First-principles data

Formula & Symmetry & Case & Functional & Remark & Surface energy [J/m²] \\
\hline
cubic Na$_3$In$_3$Sn$_5$ & No. 215 & (110) slab & r²SCAN+rVV10 & - & 0.56 \\
rhombohedral Li$_2$Sc$_3$P$_3$S & No. 160 & (0001) slab & r²SCAN & - & 0.44 \\
tetragonal Ti$_4$MnGa$_3$ & No. 123 & (210) slab & r²SCAN & - & 1.87 \\
BaAgAs & P-6m2 & (11-22) surface, another cut & r²SCAN & - & 0.68 \\
Na2Mg3Pb2 & P-42c & (112) surface & r²SCAN & - & 0.42 \\
Cu2MgGeSe4 & Pc & (010) surface & r²SCAN+rVV10 & - & 0.46 \\
Mg2TiNbO5N & P1 & (111) surface & r²SCAN & - & 1.12 \\
orthorhombic V$_2$P (divanadium phosphide) & No. 58 & (110) slab & r²SCAN & - & 2.35 \\
WFe4B2P & I4/mcm & (101) surface & r²SCAN & - & 2.35 \\
cubic Co$_2$FeSi & No. 225 & (110) slab & r²SCAN & - & 2.32 \\
hexagonal Co$_3$Ru & No. 187 & (0001) slab & r²SCAN & - & 2.23 \\
orthorhombic Cr$_2$SiO$_4$ (chromium(II) orthosilicate) & No. 70 & (001) slab & r²SCAN & - & 1.04 \\
tetragonal NbCo$_2$ & No. 139 & (112) slab & r²SCAN+D3 & - & 3.07 \\
orthorhombic Be$_3$Zn$_3$P$_4$ & No. 25 & (101) slab & r²SCAN & - & 0.61 \\
pentahydrite (MgSO$_4$·5H$_2$O) & - & (11$\bar{1}$) slab & r²SCAN+rVV10 & - & 0.42 \\
monoclinic C$_6$H$_2$O$_2$N$_4$Se$_9$S$_2$ & No. 5 & (110) slab & r²SCAN+rVV10 & perhaps lowered by a distortion & 0.18 \\
monoclinic Ta$_4$Ni$_3$PtB$_4$ & No. 6 & (102) slab, no spin & r²SCAN & - & 3.39 \\
stannite Cu$_2$HgSiTe$_4$ & No. 121 & (101) slab & r²SCAN+rVV10 & - & 0.49 \\
orthorhombic Ba$_2$RhO$_5$ & No. 62 & (101) slab & r²SCAN & - & 0.53 \\
hexagonal Th$_2$MnAl$_3$ & No. 194 & (10$\bar{1}$0) slab & r²SCAN & - & 1.32 \\
TmFePd6 & P4/mmm & (100) surface & r²SCAN & - & 1.75 \\
Li5MgSbTe2 & Imm2 & (051) surface & r²SCAN+rVV10 & - & 0.41 \\
LiBa2BrO6 & Fm-3m & (100) surface & r²SCAN & - & 0.66 \\
rhombohedral Sb$_2$TeSe$_2$ & No. 160 & (0001) slab & r²SCAN+rVV10 & - & 0.18 \\